First-principles data

crystal; system; functional; remark; result
coincidence interface of Mo(001) with TiN(001); matched at 8:9 surface cells, rotated by 45°, TiN strained by -0.7% and -0.7%; r2SCAN+rVV10; "the same calculation in r2SCAN missed its lab check; an idealized interface; a lower structure may exist"; "work of adhesion (W_adh) 2.85 J m-2; W_sep (each side retains its interfacial atoms) 2.99 J m-2"
the fcc Rh(111) / 3 atomic planes of Ta-terminated rock-salt TaN(111) / fcc Rh(111) junction; listed from the bottom up, matched at 4:3:4 surface cells, strained by up to 0.1%, each crystal's close-packed rows turned from the last one's by 30° then 30°, the two leads twinned; DFT-r2SCAN; "this method missed its lab check; an idealized interface; it has moments that may be an artifact"; thermodynamic work of adhesion, upper rhodium on TaN 6.00 J m-2
coincidence interface of Mo(110) with N-terminated WC-type TaN(0001); matched at 15:14 surface cells, rotated by 0.4°, TaN strained by 1.4% and -0.7%; DFT-r2SCAN; "this method missed its lab check; an idealized interface; its electronic or magnetic state is unsure; the parted face is only metastable"; "work of adhesion (W_adh) 5.22 J m-2; W_sep (each side retains its interfacial atoms) 5.68 J m-2"
Si-terminated fluorite CoSi2(111) / 3 atomic planes of Ta-terminated rock-salt TaN(111) / Si-terminated fluorite CoSi2(111) junction; listed from the bottom up, matched at 9:13:9 surface cells, strained by up to 0.4%, each crystal's close-packed rows turned from the last one's by 14° then 14°, the two leads aligned; RPBE; "the same calculation in r2SCAN missed its lab check; an idealized interface"; adhesive work between TaN and the CoSi2 above it 3.37 J m-2
bcc Mo(110) / Ti-terminated Mn5Si3-type Ti5Si3(10-10) junction; listed from the bottom up, matched at 11:2 surface cells, strained by up to 1.1%, each crystal's close-packed rows turned from the last one's by 8°; RPBE; "the same calculation in r2SCAN missed its lab check; an idealized interface"; interfacial work of adhesion, Ti5Si3 overlayer on Mo 3.62 J m-2
hcp Ru(0001) / Pnma Ru2Si(010) junction; listed from the bottom up, matched at 12:2 surface cells, strained by up to 2.6%, each crystal's close-packed rows turned from the last one's by 5°; DFT-r2SCAN; "this method missed its lab check; an idealized interface"; interfacial work of adhesion, Ru2Si overlayer on Ru 4.50 J m-2
bcc Mo(110) / 1 atomic plane of hcp Ru(0001) / bcc Mo(110) junction; listed from the bottom up, matched at 14:15:14 surface cells, strained by up to 1.8%, each crystal's close-packed rows turned from the last one's by 11° then 11°; DFT-PBEsol; "the same calculation in r2SCAN missed its lab check; an idealized interface; a layer is distorted or partly rebuilt"; Dupré work of adhesion of the Ru/upper Mo interface 5.22 J m-2
structure with 2 atomic layers of bcc molybdenum (110) sandwiched between fcc rhodium (111) leads; listed from the bottom up, matched at 6:5:6 surface cells, strained by up to 3%, each crystal's close-packed rows turned from the last one's by 19° then 19°, the two leads twinned; RPBE; "the same calculation in r2SCAN missed its lab check; an idealized interface"; Dupré work of adhesion of the Mo/upper Rh interface 3.96 J m-2
interface between fcc Ir(111) and B20-type CoSi(001); listed from the bottom up, matched at 15:5 surface cells, strained by up to 1%, each crystal's close-packed rows turned from the last one's by 3°; DFT-r2SCAN; "this method missed its lab check; an idealized interface"; interfacial work of adhesion, CoSi overlayer on Ir 3.50 J m-2
N-terminated rock-salt TaN(111) / MnP-type NiSi(010) junction; listed from the bottom up, matched at 10:3 surface cells, strained by up to 1.7%, each crystal's close-packed rows turned from the last one's by 7°; RPBE; "the same calculation in r2SCAN missed its lab check; an idealized interface"; work of adhesion between TaN (bottom) and NiSi (top) 0.80 J m-2
fcc Rh(111) / 6 atomic planes of Ta-terminated anti-CdI2-type Ta2N(0001) / fcc Rh(111) junction; listed from the bottom up, matched at 4:3:4 surface cells, strained by up to 0.6%, each crystal's close-packed rows turned from the last one's by 30° then 30°, the two leads aligned; DFT-r2SCAN; "this method missed its lab check; an idealized interface; it has moments that may be an artifact"; thermodynamic work of adhesion, upper rhodium on Ta2N 5.75 J m-2
bcc W(110) / Pd3Si-terminated Fe2P-type Pd2Si(0001) junction; listed from the bottom up, matched at 21:4 surface cells, strained by up to 1.9%, each crystal's close-packed rows turned from the last one's by 14°; RPBE; "the same calculation in r2SCAN missed its lab check; an idealized interface"; interfacial work of adhesion, Pd2Si overlayer on W 3.02 J m-2